compound & symmetry & method & volume [Å³/atom] \\
\hline
hexagonal FeMnC & P6₃mc & PBEsol & 8 \\
orthorhombic CoGe₇ & Pmn2₁ & r2SCAN & 21 \\
HfRu2Te6 & Pc & r2SCAN+rVV10 & 25 \\
monoclinic ScYTe₃ & P2/c & r2SCAN+rVV10 & 32 \\
orthorhombic HfPdO₄ & Pca2₁ & r2SCAN & 11 \\
tetragonal VTa₂N₄ & I-4m2 & r2SCAN & 10 \\
monoclinic Ga₃LaO₃ & Pc & r2SCAN & 14 \\
rhombohedral VSnGa₂O₆ & R3 & r2SCAN+U & 11 \\
tetragonal TiCrSr₂O₆ & P4/mmm & r2SCAN+U & 12 \\
monoclinic Zn₃Sb₂As₄ & C2/c & r2SCAN+rVV10 & 26 \\
monoclinic OsSr₃LiO₆ & C2 & r2SCAN & 16 \\
orthorhombic Ni₃GeS₅ & Cmcm & r2SCAN+rVV10 & 18 \\
tetragonal Ga₂YLaO₆ & I4₁/a & r2SCAN & 13 \\
tetragonal Mo₂SrO₄ & P4/mmm & r2SCAN & 12 \\
InAlO3 & P63/mmc & HSE06 & 11 \\
monoclinic ZrScSrN₃ & P2/c & r2SCAN & 13 \\
tetragonal Ta₆GeBi & P4/mmm & r2SCAN & 18 \\
orthorhombic Cr₆Se₂S₇ & Pca2₁ & r2SCAN+rVV10 & 17 \\
HfFe3Co8Ga4 & R-3m & r2SCAN & 12 \\
Zr2Mo2Si & P-1 & r2SCAN & 18 \\
monoclinic Hf₂MnCaSe₆ & P2/m & r2SCAN & 25 \\
hexagonal Bi₃SrBa₂Li₃ & P6₃/mcm & r2SCAN+rVV10 & 32 \\
tetragonal PdFe₂Mn & P4/mmm & r2SCAN & 13 \\
monoclinic NiHf₄B & P2₁/m & r2SCAN & 18 \\